Computed values

CuPtCa2 (space group #38) / r²SCAN / density ρ 6.09 g/cm3 / formation energy with respect to competing phases 19 meV per atom / cohesive energy of the solid 4.05 eV per atom / total DOS at the Fermi energy 0.33 per eV per atom
Al2AuGd (space group #63) / r²SCAN / atomic volume 19.6 Å^3/atom